With DFT (r2SCAN), we obtain for the 11 O atoms (those within 4 Å of the defect) at an O vacancy (charge 0; the missing O was bonded to 1 Ga and 2 Zn; nearest metals Ga at 1.5 Å, Zn at 1.5 Å, Zn at 1.8 Å, Ga at 3.1 Å and Zn at 3.2 Å) in amorphous Ga-Zn oxide (Ga:Zn = 1:5) (remark: not checked against measurements; a learned potential made the glass) an average initial-state O 1s core-level binding energy shift relative to the same atoms in the defect-free structure of -0.01 eV.